formula; space group; system; theory; remark; result
In3Ga3S2Te4; Cm; -; rev-vdW-DF2; -; calculated energy band gap 0.64 eV
ZrPtS4; #10; -; DFT (LDA); -; calculated minimum direct band gap 0.770 eV
Hf2PdN; #63; uniaxial strain ∥ [100]: +3%; DFT-r2SCAN; -; calculated energy band gap 0.00 eV
LaScO; #129; -; MACE-MPA-0 (machine-learned potential); without LO-TO splitting; top zone-centre optical mode 359 1/cm